formula  case  theory  remark  result
HCN_ads → CH_ads + N_ads on aluminum-terminated Ni$_2$Al$_3$(10$\bar{1}$1)  -  RPBE//rev-vdW-DF2  -  activation barrier from the adsorbed reactant 1.37 eV; energy of the transition state relative to the gas-phase reactant -0.36 eV
CH$_2$C(CH)NH$_2$* → CH$_2$C(CH)NH* + H* step on the (101) face of Al/Cu-terminated θ-CuAl$_2$  -  optB88-vdW//rev-vdW-DF2  the same calculation in rev-vdW-DF2 missed its lab check; the surface itself rearranges  activation barrier from the adsorbed reactant 1.33 eV
reaction TiCpCl3* → Ti(cyclo[CCHCHCHCH])Cl3* + H* on Al-terminated Al3Ti(110) precovered with 2.9 CH3CH(CH2)CH3 per nm²  surface cell area 1.4 nm²  RPBE//rev-vdW-DF2  the program warned about an electronic state; the layer rearranges into a higher form than its reference, and a lower one may exist; the search may have missed a lower arrangement of the layer; the reactant is unbound in this method, so this means little  activation barrier from the adsorbed reactant 2.20 eV
reaction chd* → cyclo[CH2CHCHCHCHCH]* + H* on Ir(111) precovered with 2.5 Me-amd per nm²  1.61 nm² cell, Me-amd: N,N'-dimethylacetamidinate, chd: 1,3-cyclohexadiene  RPBE//rev-vdW-DF2  the reactant is unbound in this method, so this means little  activation barrier from the adsorbed reactant 0.93 eV
CH$_3$CH* → CH$_3$* + CH* on Hf/N-terminated HfN(100)  -  RPBE//rev-vdW-DF2  -  activation barrier from the adsorbed reactant 2.01 eV
surface step Ni(CO)$_4$(ads) → Ni(CO)$_3$(ads) + CO(ads) on Ni/Si-terminated NiSi(111) with a preadsorbed CH$_3$ coverage of 3.5 nm⁻²  surface cell area 1.16 nm²  rev-vdW-DF2  this method missed its lab check on clean surfaces' barriers; the layer rearranges into a higher form than its reference, and a lower one may exist  activation barrier from the adsorbed reactant 0.42 eV; energy of the transition state relative to the gas-phase reactant 0.06 eV
SiH$_2$Cl$_2$* → SiHCl$_2$* + H* step on IrSi(011) with Si termination, axes b < a < c, and 8.9 Cl per nm² preadsorbed  surface cell area 1.57 nm²  rev-vdW-DF2  this method missed its lab check on clean surfaces' barriers  activation barrier from the adsorbed reactant 0.89 eV; energy of the transition state relative to the gas-phase reactant 0.57 eV; energy of the transition state less that on the clean surface, both relative to the gas 0.98 eV
the reaction Mo(CO)6* → Mo(CO)5* + CO* on Si-terminated Mo5Si3(110)  -  RPBE//rev-vdW-DF2  the reactant is unbound in this method, so this means little  activation barrier from the adsorbed reactant 1.47 eV
reaction AlH(CH3)2* → AlH(CH3)* + CH3* on Al-terminated γ-TiAl(110) precovered with 10.2 CH3 per nm²  surface cell area 1.37 nm²  optB88-vdW//rev-vdW-DF2  the same calculation in rev-vdW-DF2 missed its lab check on clean surfaces' barriers; the surface itself rearranges; an adsorbed state may be short-lived; it may split as it lands; the layer has a lower arrangement that the search missed; the layer rearranges into a higher form than its reference, and a lower one may exist; may include a further rebuilding of the surface  activation barrier from the adsorbed reactant 3.09 eV
the reaction Mo(PhMe)2* → Mo(cyclo[C(CH2)CHCHCHCHCH])(PhMe)* + H* on Mo(110) precovered with 9.1 NH per nm²  1.75 nm² cell  r²SCAN+rVV10//rev-vdW-DF2  the same calculation in rev-vdW-DF2 missed its lab check on clean surfaces' barriers; the layer has a lower arrangement that the search missed; the barrier may be too high, as the path starts above the reactants' lowest state; the layer rearranges into a higher form than its reference, and a lower one may exist  activation barrier from the adsorbed reactant 0.86 eV; energy of the transition state less that on the clean surface, both relative to the gas 1.58 eV
the reaction RuCp2* → Ru(Cp)* + (Cp)* on Al-terminated RuAl(100) precovered with 2.5 (Cp) per nm²  1.61 nm² cell  RPBE//rev-vdW-DF2  only an estimate, as no saddle converged; the reactant is unbound in this method, so this means little  activation barrier from the adsorbed reactant 3.54 eV
H transfer from adsorbed CH$_3$NH to the Mo/Si-terminated tetragonal MoSi$_2$(110) surface to give CH$_3$N* and H*  -  rev-vdW-DF2  this method missed its lab check  activation barrier from the adsorbed reactant 0.97 eV